Calculated properties

HSE06 gives MgCdAt4 (I-4) (1/1 superlattice) a computed E_gap of 2.97 eV.